DFT results

r²SCAN+rVV10 gives the band of the bend of OH bonded to Si (mixed with the Si-O stretch of OH bonded to Si; motion of the slab's own bonds; the higher in wavenumber of 2 such; one mode per cell) at the reacting site after the step O-HfCl3* + H2O2 → O-HfCl2(OOH)* + HCl (earlier: HfCl4 binds at O-H and loses Cl as HCl) on α-cristobalite SiO2(101) with 4.9 single silanols per nm² (1.6 nm² cell) (remark: such values missed their lab check in r2SCAN+rVV10; the product may have lower forms) a harmonic frequency of 975 cm^-1.